First-principles data

When BeHg2ZnTe4 (P-4m2, #115) is calculated with r²SCAN, the theoretical minimum direct band gap is 0.766 eV.